Computed values

Calculations on a neutral vacancy on the sulfur sublattice (VS) (site 4 of 5) in monoclinic Cd₆S₅Se (space group Cm, #8) (pure-element reservoirs, 24-atom supercell) with PET-OMat-S (machine-learned potential) yield a ΔE_f of 2.62 eV.